First-principles data

## 21R-Mn5Ca2Ba7O20
r²SCAN+U shifted to the HSE06 gap results
calculated onset energy in excess of the band gap Eg: 0.42 eV
direct absorption onset at α = 10 μm⁻¹: 3.13 eV
direct optical absorption coefficient α at λ = 589 nm: 0.00 per μm
photovoltaic efficiency limit of a 0.5 μm film from direct optical transitions: 4.1 %